Simulation summary

According to HISS, the orthorhombic MgCN₂ (010) surface (Pnma) (6.5 Å film) has an ionization potential (IP) of 7.0 eV.
At the HSE06 hybrid DFT level, the monoclinic CsTlTeSe₂ (010) surface (C2/m) (10.7 Å film) shows an ionization potential (IP) of 4.2 eV.
At the DFT-LDA level, the orthorhombic SrHN (001) surface (Cmcm) (16.3 Å film) shows an ionization potential (IP) of 3.0 eV.
According to SCAN+rVV10, the rhombohedral HgZnO₂ (112̄0) surface (R3̄m) (9.6 Å film) has an ionization potential (IP) of 5.8 eV.
According to r2SCAN meta-GGA, the (001) surface of CdSnO2 (P21/m) (15.3 Å film) has an ionization potential (IP) of 5.3 eV.
At the DFT (PBEsol) level, the orthorhombic InGa₄P₄Sb (100) surface (Imm2) (4.0 Å film) shows an ionization potential (IP) of 5.4 eV.
At the vdW-DF-cx level, the orthorhombic Sc₃GaAlN₅ (010) surface (Imm2) (8.8 Å film) shows an ionization potential (IP) of 3.9 eV.
At the MS0 level, the orthorhombic SnS (001) surface (P2₁2₁2₁) (19.4 Å film) (remark: doubtful: the cells may differ in a second way, such as a distortion that only some of them made, so their differences needn't come from the stated change) shows an ionization potential (IP) of 4.4 eV. Measurements on SnS (Pnma) find an ionisation energy of 4.71 eV (single crystal, 300 K, XPS).
At the HSE06 hybrid DFT level, the (001) surface of CrAsSe (P213) (12.1 Å film) shows an ionization potential (IP) of 5.4 eV.
According to r2SCAN meta-GGA, the monoclinic ScSe₂ (001) surface (C2/m) (10.4 Å film) has an ionization potential (IP) of 5.5 eV.
At the optPBE-vdW level, the monoclinic Ba₂Bi₂O₂Te₃ (010) surface (C2/m) (8.7 Å film) shows an ionization potential (IP) of 4.4 eV.
At the DFT-LDA level, the cubic BaF₂ (110) surface (Fm3̄m) (10.9 Å film) shows an ionization potential (IP) of 6.7 eV.
According to HSE06 hybrid DFT, the (11-20) surface of IrF3 (R-3c) (4.9 Å film) has an ionization potential (IP) of 7.7 eV.
At the r2SCAN meta-GGA level, the (10-10) surface of Cd3S2Se (P63mc) (10.9 Å film) shows an ionization potential (IP) of 6.0 eV.
At the r2SCAN meta-GGA level, the orthorhombic NaCuF₃ (100) surface (Pnma) (5.6 Å film) shows an ionization potential (IP) of 6.8 eV.
According to BEEF-vdW, the (010) surface of Sr2HgAsSb (Cmc21) (16.7 Å film) has an ionization potential (IP) of 3.0 eV.
According to rVV10, a sheet of MgV2O2F8 (C2/m) (1 layer) has an ionization potential (IP) of 9.9 eV.
According to HSE06 hybrid DFT, a neutral Te monovacancy (site 2 of 4) in a sheet of WMo₃Se₄Te₄ (72-atom cell) (remark: doubtful) has an ionization potential (IP) of 5.8 eV.
At the HSE06@PBE level, the monoclinic Zn₂Sn₂GeO₈ (100) surface (C2/m) (15.6 Å film) shows an ionization potential (IP) of 8.6 eV.
According to HSE06 hybrid DFT, the orthorhombic KNaPdS₂ (010) surface (Cmc2₁) (5.5 Å film) has an ionization potential (IP) of 3.5 eV.
At the DFT (PBEsol) level, the orthorhombic KNa₄I₅ (100) surface (Immm) (4.6 Å film) shows an ionization potential (IP) of 5.7 eV.
At the r2SCAN meta-GGA level, the (010) surface of Cs2Li3I5 (C2/m) (7.0 Å film) shows an ionization potential (IP) of 5.6 eV.
According to PBEsol+SOC, the triclinic Ca₂MnN₃ (001) surface (P1̄) (5.8 Å film) has an ionization potential (IP) of 2.9 eV.
At the AM05 level, the (110) surface of HfV2O6 (C2/m) (9.7 Å film) shows an ionization potential (IP) of 4.3 eV.
At the HSE06 hybrid DFT level, the monoclinic K₂HOCl (100) surface (P2₁/m) (12.1 Å film) shows an ionization potential (IP) of 5.5 eV.
According to DFT-LDA, a 2D slab of rhombohedral HfSn₂Se₆ (R3̄) (2 layers) has an ionization potential (IP) of 6.3 eV.
According to r²SCAN+rVV10, a sheet of 2H-SnS2 (P-3m1) (5 layers) has an ionization potential (IP) of 7.0 eV. When SnS2 (P-3m1) is measured, the ionisation energy is 6.44 eV (single crystal, 300 K, slight surface contamination, possible band bending, XPS).
According to BLYP, a (001)-oriented film of SrS (about 15 Å thick) has an ionization potential (IP) of 4.3 eV.
At the HISS level, the (001) surface of monoclinic Y2O3 (C2/m) (22.5 Å film) shows an ionization potential (IP) of 3.6 eV.
At the vdW-DF2 level, the tetragonal Pb₅S₃Se₂ (110) surface (I4/mmm) (12.0 Å film) shows an ionization potential (IP) of 4.7 eV.
At the DFT-LDA level, the (100) surface of CaCu2GeSe4 (I-42m) (6.1 Å film) shows an ionization potential (IP) of 4.8 eV.
According to mBEEF, the tetragonal SrS₃ (100) surface (P4̄2₁m) (13.3 Å film) has an ionization potential (IP) of 5.7 eV.